Computed values

According to rev-vdW-DF2, the MnP-type RhSi(011) slab with one Ag-for-Si substitution 2.6 Å from its Si-terminated surface (b < a < c setting) has a height of Ag above the clean surface's top atoms of -2.30 Å, a displacement of Ag from the lattice site of 0.26 Å, a distance from Ag to the nearest Rh of 2.64 Å, a distance from Ag to the nearest Si of 2.74 Å, a Bader charge of Ag of -0.04 e and a largest displacement of a host atom of 0.54 Å. At the rev-vdW-DF2 level, the NiSi₂(111) slab with one Ag atom substituted at the Ni site 0.7 Å below its Si-terminated surface (Ag moves off-site on relaxation) shows a height of Ag above the clean surface's top atoms of 1.25 Å, a displacement of Ag from the lattice site of 1.97 Å, a distance from Ag to the nearest Si of 2.54 Å, a Bader charge of Ag of -0.10 e and a largest displacement of a host atom of 0.13 Å. At the rev-vdW-DF2 level, one Ag atom in Ir(100) (substitutional site, top surface layer) (remark: the real surface reconstructs, unlike this one) shows a height of Ag above the clean surface's top atoms of 0.42 Å, a displacement of Ag from the lattice site of 0.42 Å, a distance from Ag to the nearest Ir of 2.82 Å, a Bader charge of Ag of 0.13 e and a largest displacement of a host atom of 0.06 Å.